Simulation summary

CH3CH2CH2CH3 adsorbed on C49 TiSi2(021) with Si termination (a < c < b setting) by r2SCAN+rVV10//rev-vdW-DF2 (remark: the same calculation in rev-vdW-DF2 missed its lab check) -> E_ads (negative if bound) -0.35 eV, formation energy (reference species: CH4(g), H2(g)) 1.86 eV
SiF4 adsorbed on Si-terminated ZrSi2(021) (axes c < a < b) by optB88-vdW//rev-vdW-DF2 (remark: the same calculation in rev-vdW-DF2 missed its lab check) -> E_ads (negative if bound) -0.28 eV, formation energy relative to HF(g), SiH4(g) and H2(g) -5.64 eV
bare W(110), (cyclopentadienyl)tris(dimethylamido)hafnium adsorbed on a full inhibitor layer of hexanethiol (bound by HexSH → C6H13S* + ½ H2; 6.1 per nm²), 1.48 nm² cell, gas at 10 Pa by transition-state theory on r2SCAN+rVV10 (remark: not checked against measurements; with estimated vibrations) -> log10 θeq of the intact molecule at 250 °C, neglecting reactions -11.9
gas-phase reaction RhH(PF3)4 → Rh(PF3)4 + H by ωB97M(2)//PBE0-D3(BJ) (remark: not checked against measurements) -> reaction enthalpy at 298 K 325.8 kJ/mol
palladium film strained to the in-plane lattice constant of bare cubic TaN(100) by rev-vdW-DF2 (remark: the same calculation in r2SCAN+rVV10 missed its lab check on wetting; a layer relaxed to another structure in this method; includes a change of the substrate itself; a form with a torn or sheared substrate is lower; a soft, vacancy-free slab, unlike the real crystal; the slab's layers can slide, which moves energies by 0.2 eV) -> film growth energy per atom for monolayer 3, referenced to the relaxed bulk metal 0.08 eV
(102)[010] symmetrical tilt grain boundary in TiO2 with the rutile structure by DFT (r2SCAN) (remark: may depend on the cell's size) -> distance of closest approach between O atoms 2.46 angstrom, minimum interatomic distance between O and Ti 1.73 angstrom, distance of closest approach between Ti atoms 2.87 angstrom
gas-phase dissociative ionization e⁻ + Mo(vinyl)F5 → MoF5 + C2H3⁺ + 2 e⁻ by r2SCAN-D4//ωB97X-D3(BJ) (remark: not checked against measurements) -> thermodynamic threshold (T = 0 K) 10.34 eV
the reaction Rh(EtCp)(chd)* + O* → Rh(cyclo[CH2CHCHCHCHCH])(EtCp)* + OH* on Rh(211), chd: 1,3-cyclohexadiene by optB88-vdW//rev-vdW-DF2 (remark: this method puts whole depositions too far uphill; a bond is so stretched that an adsorbate may be little more than its pieces) -> reaction energy relative to isolated adsorbed species, without coadsorbate interactions -1.75 eV
amorphous In-Ga-Zn-O (In:Ga:Zn = 4:1:1), In atom (bonded to 5 O; 3.80 Å from the defect) at an O vacancy (charge 0; the missing O was bonded to 1 In, 1 Ga and 2 Zn; nearest metals Ga at 1.6 Å, In at 1.7 Å, Zn at 2.4 Å, Zn at 2.5 Å and Zn at 3.5 Å) by LAK on r2SCAN geometries (remark: such values missed their lab check, which had only other elements; a learned potential made the glass) -> ¹¹⁵In quadrupolar coupling constant C_Q 61 MHz
oxygen vacancy (V_O) close to the interface between amorphous Al2O3 and amorphous SiO2, d = 4.1 Å from interface 2 into a-Al2O3, local coordination 3 × Al by HISS (remark: one site in one model; a metastable level in HSE06; includes a wider rearrangement of the stack; the carrier is trapped on other atoms nearby; the same calculation in HSE06 missed its lab check) -> E(+1/0) − EV, with EV of amorphous Al2O3 4.55 eV
AlP [No. 216], (111) extrinsic stacking fault by LDA on r2SCAN geometries (remark: not checked against measurements) -> fault energy per unit area 8.8 mJ/m²
gaseous SnMe2I⁻, singlet, anion of: iododimethyltin by ωB97X-D3(BJ) -> centre-to-ligand Sn–C distance 2.212 angstrom, r(Sn-I) 2.854 angstrom, C–Sn–C angle 93 deg, C–Sn–I interatomic angle 93 deg
additional zinc atom in the amorphous AlN matrix, q = +1 e, Fermi level in mid-gap, arithmetic mean over the global-minimum sites of the cells by r2SCAN+rVV10 on r2SCAN geometries (remark: not checked against measurements; a learned potential made the glass) -> solution energy referenced to bulk Zn 1.57 eV, E_sol (ref. free Zn atom) -0.11 eV
zinc-blende InSb, B_i, atoms exchanged with reservoirs of the pure elements by rev-vdW-DF2 with HSE06 band edges (remark: an unsure finite-size correction; a lower state may be missing; not checked against measurements) -> formation energy ΔEf with the Fermi level at the center of the bandgap 2.94 eV, lowest-formation-energy charge state at midgap 1 e
sinoite (Si2N2O), H_i-F_O associate, charge -1, spin 1/2, about Cs symmetry, nucleus: N with 3 Si at 1.71 to 1.79 Å, 1.79 Å from the atom with the most spin, mean of 2 alike by r2SCAN on HSE06 geometries (remark: this charge is never the stable one; in a test radical the isotropic part was over 25% off the all-electron value) -> ¹⁴N isotropic hyperfine coupling constant 21.2 MHz, ¹⁴N anisotropic hyperfine constant b (A∥ = a + 2b) 1.73 MHz
dissociative ionization of gaseous W(CO)5(N2) by electron impact to give W(CO)4(N2) + CO⁺ + 2 e⁻ by r2SCAN-D4//ωB97X-D3(BJ) (remark: not checked against measurements) -> thermodynamic threshold (T = 0 K) 15.86 eV
β-Ga2O3 [C2/m], W on Ga's site, on the Ga site with 6 O neighbours at a mean 2.00 Å, net spin 1 μB at charge +2 and 2 μB at charge +1 by DD-r2SCAN (remark: such values missed their lab check) -> reorganization energy in charge state +2, from the optimized geometry of charge state +1 1.08 eV, Huang–Rhys factor S for relaxation in charge state +2 from the geometry of charge state +1 20, accepting-mode phonon energy ħΩ for charge state +2, along the +2/+1 configuration coordinate 47 meV, reorganization energy in charge state +1, from the optimized geometry of charge state +2 1.09 eV, Huang–Rhys factor S for relaxation in charge state +1 from the geometry of charge state +2 21, accepting-mode phonon energy ħΩ for charge state +1, along the +2/+1 configuration coordinate 46 meV
polar orthorhombic (Pca21) HfO2 with Al on 6.25% of the cation sites, compensating vacancies on 1.56% of the O sites and uncompensated vacancies on 3.12% of the O sites, stress-free, one quasi-random Hf30Al2O61 cell by hybrid DFT (HSE06) (remark: not checked against measurements) -> mean static dielectric constant at fixed strain 21.0, mean electronic dielectric constant 4.62, static dielectric constant along the long a axis at fixed strain 18.5, static relative permittivity εr along the b axis at constant strain 22.5, εc at fixed strain (static, polar axis) 22.0
low-density amorphous InGaZnO4 (5.24 g/cm³), O atom (bonded to 1 In, 1 Ga and 2 Zn; 2.94 Å from the defect) at an O vacancy holding one H (charge -1; as H on metal; the missing O was bonded to 1 Ga and 2 Zn; nearest metals Zn at 1.6 Å, Ga at 1.7 Å, Zn at 2.1 Å, Zn at 2.8 Å and Zn at 3.7 Å) by DFT (r2SCAN) (remark: such values missed their lab check; a learned potential made the glass; it may ionize in a larger cell; metals trap two of the electrons, and in HSE06 such forms are almost never as stable as charge +1; the sign means little, as η is near 1) -> NQCC C_Q for ¹⁷O 3.41 MHz, quadrupolar asymmetry parameter ηQ 0.90
zinc-blende GeSi, Au_Si, ordered cell, defect charge -1 by hybrid DFT (HSE06) (remark: rough, as its electronic state depends on the k-points; the force constants are rough) -> k_stretch(Au–Ge) for the 4 nearest Ge atoms 6.7 eV/Å²
neutral complex [Ag(HSO4)(H2O)3] in water, roughly tetrahedral, singlet, ligand bound by 1 sulfuryl O, protonated at sulfuryl O; ligand, in any protonation state: sulfate by B3LYP-D4/C-PCM with no outer waters -> max. harmonic vib. freq. 3829 cm^-1
Ru(0001)/Ir(111) interface (hcp/fcc), the lowest in energy of 3 small samples, listed from the bottom up, strained by up to 0.3%, close-packed rows parallel, with about 25% of the atoms exchanged at random between the two interfacial planes by DFT (r2SCAN) (remark: this method missed its lab check; the mixing is imposed, and needn't be stable) -> work of adhesion (WoA) at the bottom Ru/top Ir interface, incl. demixing energy 5.61 J/m²
N-covered Ge(100) at 9.4 N atoms/nm², starting from the clean p(2×2) buckled-dimer surface, removal of one surface atom as Ge(g), periodic surface cell, 1.28 nm² in area by RPBE//r2SCAN+rVV10 (remark: not checked against measurements; a rebuilt layer, which a real surface needn't reach; an upper bound) -> energy of removal at the most favourable site found, using surface ligands where any are needed 4.18 eV
the reaction NHNH* → 2 NH* on Mo(321) by harmonic transition-state theory on RPBE//rev-vdW-DF2 -> log10(k1/s⁻¹), forward step, T = 200 °C 11.7, log10(k1/s⁻¹), forward step, T = 300 °C 11.9, log10(k1/s⁻¹), forward step, T = 400 °C 12.2, log10(k_rev/s⁻¹) at 300 °C, per site at unit coverages -9.6, log10 of the reactive sticking coefficient at 300 °C 0.0
Al3Sc [No. 221], V_Sc–B complex, B coordinated by 4 Al and 1 Sc, vacancy formation energy included, B from B2H6 releasing H2, removed Sc referenced to elemental Sc by RPBE on rescaled r2SCAN geometries (remark: not checked against measurements; a site further from the vacancy may bind it more) -> solution energy without ZPE correction 3.79 eV, zero-point-corrected dissolution energy (zero-point term from r²SCAN) 3.45 eV
Mo2N [No. 141], random distribution of Si on the Mo sublattice, 3.1 defects per 100 lattice sites, i.e. 5% of the Mo sublattice, static lattice, directionally averaged by LDA + Kubo-Greenwood on PBEsol geometries (remark: not checked against measurements; the perfect host distorts too; even the perfect host changes shape in PBEsol, so it may not keep this structure) -> residual electrical resistivity 77.9 μΩ-cm, residual resistivity per unit defect concentration 25 μΩ cm per % of sites
CH2CCH2(ads) on NiSi2(111) with Si termination by RPBE//rev-vdW-DF2 (remark: the same calculation in rev-vdW-DF2 missed its lab check on binding energies) -> harmonic-oscillator adsorption free energy at 10 Pa, 200 °C 0.23 eV, harmonic-oscillator adsorption free energy at 10 Pa, 300 °C 0.51 eV, harmonic-oscillator adsorption free energy at 10 Pa, 400 °C 0.79 eV
H-passivated Si(111) (initially one H per top-layer Si) with HCl added at a coverage of 0.9 nm⁻², recoil ejection of SiCl from the surface, whole SiCl group kicked along the outward surface normal, 3 Si–Si bonds to the surface, group's Si atom 2.24 Å below the topmost atom, 1.15 nm² cell, 0 K by DFT (r2SCAN) (remark: on a coarse k-mesh that may miss the band edges) -> computed slab band gap before the recoil 1.52 eV
Ru [No. 194], hop of a single Pd impurity into an adjacent Ru vacancy, jump distance 2.64 Å, fractional displacement (0.33, 0.67, 0.5) by DFT (PBEsol) (remark: not checked against measurements) -> migration energy Em 2.03 eV
Nd-substituted polar orthorhombic HfO2 with Nd on 6.25% of cation sites and 1.56% of the O sites vacant to compensate it, (111) film, 0% biaxial strain, Hf30Nd2O63 SQS cell, single domain, axis 1 = long axis, axis 3 ∥ P (fluorite reference) by DFT (PBEsol) (remark: not checked against measurements) -> effective thin-film piezoelectric coefficient d33,f (substrate-clamped, along the surface normal) -2.44 pm/V
HfO2 [No. 29], Si_Hf, ground-state structure at each charge state q by hybrid DFT (HSE06) (remark: the supercell may bias an open shell's anisotropy; not checked against measurements) -> (+1/0) charge transition level above the VBM at -1.5% hydrostatic volume change 0.958 eV, (+1/0) charge transition level above the VBM at +1.5% hydrostatic volume change 0.996 eV, (+1/0) charge transition level above the VBM at -2% biaxial strain in the (001) plane 0.952 eV, (+1/0) charge transition level above the VBM at +2% biaxial strain in the (001) plane 0.906 eV, CTL (+1/0) referenced to the valence band edge at -1% strain, uniaxial loading along [100] 0.995 eV, CTL (+1/0) referenced to the valence band edge at +1% strain, uniaxial loading along [100] 0.966 eV
Cu(111) (clean surface), HfCl4 adsorbed on a full inhibitor layer of CF3COOH (bound by CF3COOH → C2O2F3* + ½ H2; 6.1 per nm²), less one molecule per cell,, 1.48 nm² of surface per supercell by optB88-vdW//r2SCAN+rVV10 (remark: not checked against measurements; it binds more strongly between the inhibitors) -> molecular adsorption energy (negative if bound) -0.80 eV